{"formula": "low quartz (O2Si)", "case": "defect pair of Si-site Hf and a F interstitial", "xc": "HSE06", "remark": "the host may rearrange around Hf_Si–F_i(0); Hf_Si–F_i can rearrange into a lower defect", "(0/−) thermodynamic transition level above the valence band edge [eV]": 1.89, "(0/−) thermodynamic transition level below the conduction band edge [eV]": 5.89}